ErAgSn (P-62m); DFT (r2SCAN); bulk modulus 82 GPa
Li8TiO6 (P63cm); DFT (r2SCAN); bulk modulus 79 GPa